{"formula": "gas-phase dissociation PdCp(NH2) → Pd(NH2) + Cp", "xc": "PBE0-D3(BJ)//ωB97X-D3(BJ)", "remark": "not checked against measurements", "bond dissociation energy at 0 K [eV]": 2.22}
{"formula": "isolated neutral Ag–In diatomic system", "case": "μ < 0 if In is δ−, lowest-energy electronic solution found", "xc": "scalar-relativistic r²SCAN", "dipole moment at R = 0.35 Å [D]": -0.78, "dipole moment at R = 0.4 Å [D]": -0.96, "dipole moment at R = 0.45 Å [D]": -1.02, "dipole moment at R = 0.5 Å [D]": -0.78, "dipole moment at R = 0.6 Å [D]": 0.74, "dipole moment at R = 0.7 Å [D]": 0.62}
{"formula": "F-covered Si(001)-2×1", "case": "reaction H2(g) + F* → H* + HF(g) (exchange with a surface group; the two bonds swap partners) at a surface Si atom, 2.36 nm² cell", "xc": "transition-state theory on ωB97M-V//r²SCAN+rVV10", "remark": "not checked against measurements", "log10(rate/s⁻¹) per free site from the gas at 1 Torr, 400 °C": -11.8, "log10(rate/s⁻¹) per free site from the gas at 1 Torr, 600 °C": -8.1, "log10(rate/s⁻¹) per free site from the gas at 1 Torr, 800 °C": -5.8, "log10(rate/s⁻¹) per free site from the gas at 1 Torr, 1000 °C": -4.2}
{"formula": "CHC(O)CHCO* + O* → CC(O)CHCO* + OH* step on the (10-11) surface of Ru", "xc": "optB88-vdW//rev-vdW-DF2", "remark": "the same calculation in rev-vdW-DF2 missed its lab check", "activation barrier from reactants adsorbed at infinite separation [eV]": 1.57}
{"formula": "pristine W(110)", "case": "reaction MoCl5 → MoCl4* + Cl* at a full inhibitor layer of acetylacetone (enol) (bound by Hacac → C5H7O2* + ½ H2; 2.7 per nm²), less one molecule per cell,, in-plane cell area 1.48 nm², pressure of the gas 10 Pa", "xc": "transition-state theory on r²SCAN+rVV10", "remark": "not checked against measurements; from a constrained structure, not a true saddle; other bonds change too; the product can fall back, so it assumes a further step that takes 1 s; with estimated vibrations", "log10 of the site-normalized net reaction rate in s⁻¹ at 250 °C, with competing channels neglected": -0.9, "log10 of the site-normalized net reaction rate in s⁻¹ at 400 °C, with competing channels neglected": -0.5, "log10 of the site-normalized net reaction rate in s⁻¹ at 550 °C, with competing channels neglected": -0.2}
{"formula": "freestanding (001)-oriented HfO2 thin film 6 cation layers thick, cut from the ferroelectric orthorhombic Pca2_1 phase", "case": "polar axis ∥ c, 1 (O → 2 Cl)/26 Å² on each face, +/− faces defined by as-cut P", "xc": "r²SCAN+rVV10", "remark": "not checked against measurements; the film left that phase as it relaxed, and what it became depends on the search", "⟨d_M–O⟩ for μ_4-O at the positive polar surface [angstrom]": 2.19, "mean Bader charge of 4-coordinate oxygen at the positively polarised face [e]": -1.36}
{"formula": "O replacing N at the 180° (10-10) DW in wurtzite-phase GaN", "case": "IDB* zigzag wall, q = +1, 99 Å² of wall per defect", "xc": "PBEsol on r²SCAN+rVV10 geometries", "remark": "not checked against measurements; uncorrected for its images' field, which can attract the wall", "domain-wall binding energy of the defect (positive = bound) [eV]": 0.189, "unsigned energy difference of the defect between the two domains [eV]": 0.000}
{"formula": "the reaction Al(N(CH3)2)I2* → Al(N(CH3)2)I* + I* on Al-terminated θ-CuAl2(001)", "xc": "rev-vdW-DF2", "remark": "this method puts whole depositions too far uphill", "ΔE_rxn (species adsorbed separately) [eV]": -0.15}
{"formula": "amorphous 4:2:3 indium-gallium-zinc oxide", "case": "Ga atom (neighbours O at 1.80, 1.83 and 1.94 Å; H at 1.58 Å; nearest metal Zn at 2.93 Å; 1.58 Å from the defect) at an O vacancy holding two H (charge +2; as one H on metal and a hydroxyl; the missing O was bonded to 1 In, 1 Ga and 2 Zn; nearest metals Ga at 1.8 Å, Zn at 2.1 Å, In at 2.5 Å, Zn at 2.9 Å and Zn at 3.5 Å)", "xc": "HSE06 ΔSCF on r²SCAN geometries", "remark": "not checked against measurements; a learned potential made the glass; without the cell's charged background, about 0.2 eV higher per unit of positive charge", "ΔE_B(Ga 2p) with respect to the pristine-film Ga average [eV]": 0.43}
{"formula": "gas-phase negative ion formation via e⁻ + FeOCl2 → FeCl2 + O⁻", "xc": "PBE0-D3(BJ)//ωB97X-D3(BJ)", "remark": "not checked against measurements", "thermochemical onset at 0 K [eV]": 0.75}
{"formula": "clean (001) surface of C54-type TiSi2", "case": "reaction Ru(chd)(CO)3 → C9H7O3Ru* + H* (by C-H scission; Ru(chd)(CO)3 = tricarbonyl(1,3-cyclohexadiene)ruthenium), in-plane cell area 1.57 nm², pressure of the gas 10 Pa", "xc": "transition-state theory on optB88-vdW//r²SCAN+rVV10", "remark": "r2SCAN+rVV10 missed its lab check on sticking probabilities; the product is barely a minimum; the slab has a lower form; with estimated vibrations", "decadic logarithm of the reverse reaction rate constant, k in s⁻¹, at 250 °C": 10.8}
{"formula": "gas-phase dissociative electron attachment e⁻ + MgCp → Mg + Cp⁻", "xc": "CCSD(T)//ωB97X-D3(BJ)", "remark": "not checked against measurements", "thermochemical onset at 0 K [eV]": 0.18}
{"formula": "low-density a-InGaZnO4 (ρ = 5.53 g/cm³)", "case": "O atom (bonded to 3 In and 1 Zn; 2.95 Å from the defect) at interstitial H (charge +1; as a hydroxyl; nearest metals Zn at 2.5 Å, Ga at 2.7 Å, In at 2.8 Å, Zn at 2.9 Å and Zn at 3.0 Å)", "xc": "HSE06 on r²SCAN geometries", "remark": "such values missed their lab check; a learned potential made the glass", "electric quadrupole coupling constant C_Q of the O-17 nucleus [MHz]": -2.80}
{"formula": "aqueous species Zn(C2H7NO)(H2O)4²⁺", "case": "octahedral, singlet, ligand bound by 1 alcohol OH and 1 amine N, protonated at coordinated alcohol O; ligand, in any protonation state: ethanolamine", "xc": "B3LYP-D4/C-PCM with no outer waters", "largest harmonic wavenumber [cm^-1]": 3828}
{"formula": "pristine NiAl(110)", "case": "MoCl5 adsorbed, simulation cell cross-section 0.92 nm²", "xc": "RPBE//r²SCAN+rVV10", "remark": "not checked against measurements", "molecular ΔE_ads (negative for binding) [eV]": -1.60}
{"formula": "elementary step AlCl4* → AlCl3* + Cl* on the Al-terminated (110) surface of γ-TiAl", "xc": "rev-vdW-DF2", "remark": "this method puts whole depositions too far uphill", "ΔE_rxn (species adsorbed separately) [eV]": -0.26}
{"formula": "gaseous AlF2I", "case": "name: difluoroiodoaluminium", "xc": "ωB97X-D3(BJ)", "centre-to-ligand Al–F distance [angstrom]": 1.639, "Al–I distance [angstrom]": 2.412, "F–Al–F angle [degrees]": 118, "∠F–Al–I [degrees]": 121}
{"formula": "amorphous Ga-Zn oxide (Ga:Zn = 5:1)", "case": "Ga atom (bonded to 4 O; 3.73 Å from the defect) at an O vacancy (charge 0; the missing O was bonded to 3 Ga; nearest metals Ga at 1.5 Å, Ga at 1.9 Å, Ga at 2.5 Å, Ga at 3.1 Å and Ga at 3.5 Å)", "xc": "HSE06 on r²SCAN geometries", "remark": "such values missed their lab check; a learned potential made the glass", "⁷¹Ga C_Q [MHz]": -4.7}
{"formula": "NH2/RuAl(110), clean surface", "case": "molecular adsorption, coverage 1.00 nm⁻²", "xc": "rev-vdW-DF2", "remark": "the same calculation in r2SCAN+rVV10 missed its lab check", "energy of adsorption, negative when adsorption is favorable [eV]": -3.23}
{"formula": "CoCp2 adsorbed on bare Rh(111)", "case": "molecular adsorption, coverage 1.01 nm⁻²", "xc": "r²SCAN+rVV10", "remark": "the clean slab may have lower forms", "Bader charge on the adsorbate (net, positive for electron loss) [e]": 0.06, "ΔWF on adsorption [eV]": -1.51, "absolute Hirshfeld spin moment of the adsorbate [Bohr magnetons]": 1.02}
{"formula": "the reaction SiCl3* → SiCl2* + Cl* on Co/Si-terminated CoSi(100)", "xc": "optB88-vdW//rev-vdW-DF2", "remark": "the same calculation in rev-vdW-DF2 missed its lab check; the top lies below the separated reactants or products", "activation energy from the adsorbed reactant [eV]": 0.13}
{"formula": "surface reaction Ti(HBr)(NH2)Br2_ads → Ti(NH2)Br2_ads + HBr_ads at the N/Ti-terminated (100) surface of TiN", "xc": "harmonic transition-state theory on optB88-vdW//rev-vdW-DF2", "remark": "the same calculation in rev-vdW-DF2 missed its lab check on barriers; freeing the products takes more than this barrier; only an estimate, as no saddle converged; a reactant or product has no intact minimum", "log₁₀ of the forward rate constant k_f (s⁻¹) at 200 °C": 10.8, "log₁₀ of the forward rate constant k_f (s⁻¹) at 300 °C": 11.2, "log₁₀ of the forward rate constant k_f (s⁻¹) at 400 °C": 11.4}
{"formula": "vacuum-separated ZrO2 (101) slab containing 6 cation planes and constructed from the tetragonal structure (space group P42/nmc)", "case": "indices referred to a 3.6 × 3.6 × 5.2 Å cell, clean surfaces, 2 Al substituting for Zr and 1 O vacancy per 45 Å² surface cell, dopants in the top cation layer", "xc": "r²SCAN+rVV10", "remark": "not checked against measurements; the k-mesh can miss a band edge", "ionization energy of the surface near the dopants [eV]": 7.20, "IE (face away from the dopants) [eV]": 7.12, "electron affinity (EA) at the face closest to the dopants [eV]": 2.96, "electron affinity E_ea of the film face away from the dopants [eV]": 2.88, "calculated VBM–CBM gap (counting any surface states) [eV]": 4.24}
{"formula": "gas-phase reaction ReCp(CO)2(PH3) → ReCp(CO)(PH3) + CO", "xc": "r²SCAN-D4//PBE0-D3(BJ)", "remark": "not checked against measurements; a ground state's spin is unsure", "BDE at 298 K [kJ mol⁻¹]": 321.4}